{"formula": "4-cation-layer brookite TiO2(111) slab in vacuum", "case": "HF adsorbed on both surfaces at 4 per 74 Å² each, indexed to lattice parameters 9.2, 5.4 and 5.1 Å", "xc": "r2SCAN+rVV10", "remark": "not checked against measurements", "average bond length of surface F bonded to 1 cation [Å]": 1.80, "mean Bader charge on surface fluorine atoms coordinated to 1 cation [e]": -0.65, "average bond length of 2-fold coordinated surface F [Å]": 2.01, "average Bader charge on surface F atoms bonded to 2 cations [e]": -0.73, "average bond length of 2-fold coordinated surface O [Å]": 1.83, "average Bader charge on surface O atoms bonded to 2 cations [e]": -1.08}